DFT results

RbFe3(SeO4)2(OH)6 (R-3m) by r2SCAN+U -> electron effective mass in the ab plane 4.8 m0
Cu2ZnO3 (Pmmn) by DFT (r2SCAN) -> electron mass parallel to the a-axis 1.6 m0, electron effective mass along the b axis 8.6 m0, electron effective mass me* along the c direction 22 m0
Pm₂LaCs₃S₆ (C2/m) by r2SCAN+rVV10 -> effective mass of electrons at an angle of 2° to the normal of the ab plane 0.60 m0, electron effective mass perpendicular to that direction 0.50 m0
In₃SCl₇ (P3m1) by r2SCAN+rVV10 -> electron effective mass in the ab plane 0.38 m0, electron effective mass me* along the c direction 0.56 m0
Fe₂Ca₃O₆ (I4/mmm) by r2SCAN+U -> electron effective mass in the ab plane 1.3 m0, electron effective mass me* along the c direction 1.7 m0
Bi2Pd(SeO3)4 (P21/c) by DFT (r2SCAN) -> electron effective mass along a direction 4° from [001] 3.8 m0, electron effective mass along the b axis 4.8 m0
C₁₆H₁₆ (P2₁/c) by r2SCAN+rVV10 -> electron effective mass along the b axis 1.3 m0, electron effective mass me* along the c direction 2.0 m0, electron effective mass m* parallel to the reciprocal axis a* 3.8 m0
MgS (R3m) by DFT (r2SCAN) -> electron effective mass in the ab plane 0.29 m0, electron effective mass me* along the c direction 0.28 m0